First-principles data

MAX-phase GaNb₂C, phosphorus dopant on a carbon site (PC), 1 in 8 by WC (remark: doubtful: it includes the strain energy of another functional's geometry) → substitution energy E_sub 1.49 eV
BiCuSeO (P4/nmm), (100) surface, 3.9 Å film by HSE06 → EA 3.04 eV
trigonal TiSiC₂ (P3m1), under -1.5% of biaxial strain in the (0001) plane (on the ordered crystal's own axes) by AM05 → calculated largest gap near EF 0.984 eV, calculated gap between the highest occupied and lowest unoccupied levels 0.984 eV
HfTe2 (P-3m1), Ti substituting for Hf, 1 in 9 by vdW-DF2 → average DOS within approximately ±0.4 eV of the Fermi level 0.305 states/eV per atom
orthorhombic Sn₃PbO₈ (Cmmm), neutral missing oxygen atom (VO) (site 2 of 3), 24-atom cell by PBEsol → average displacement of first-nearest-neighbor atoms away from the defect site -0.122 angstrom, largest displacement magnitude among host-lattice atoms 0.712 angstrom
orthorhombic CsI₃(001) (Pnma), 5.2 Å film by PW91 → VBM depth below vacuum 6.10 eV
monoclinic V₂TiWO₈ (Pm) by PBEsol → average nearest-neighbor distance around V (CN = 6) 1.949 angstrom
rhombohedral Al₂CTe(112̄0) (R3m), 11.0 Å film by PBE → EA 3.97 eV
monoclinic Cu₅Ni(110) (C2/m), 9.8 Å film by r2SCAN → average DOS within approximately ±0.2 eV of the Fermi level 0.357 states/eV per atom
triclinic TiGe₃N₄O₂ (P1) by PBEsol → average nearest-neighbor distance around Ge (CN = 4) 1.832 angstrom
PbSi2Ge3 (I-4m2), (100) surface, 4.1 Å film by PET-OMAD-S (machine-learned potential) → specific surface energy 0.72 J/m2
monoclinic Al₄PAs₃(010) (Cm), 10.0 Å film by PBE → calculated direct band gap 1.141 eV
orthorhombic AlGa₂As₂Sb(100) (Pmn2₁), 8.2 Å film by PBEsol → VBM depth below vacuum 4.96 eV
rhombohedral Sn₅C₄Ge(112̄0) (R3m), 3.7 Å film by LDA (remark: doubtful: it includes the strain energy of another functional's geometry) → specific surface energy 0.98 J/m2
monoclinic Sn₄Pb₂S₃Se₃ (Pm), neutral missing tin atom (VSn) (site 1 of 4), 24-atom cell, from the pure elements by PBE → energy of formation 1.11 eV
monoclinic Sn₂CdO₃ (C2/m) by r2SCAN+D3(BJ) → unit cell dimension a 9.892 angstrom, lattice constant b 5.471 angstrom, c-axis lattice parameter 8.411 angstrom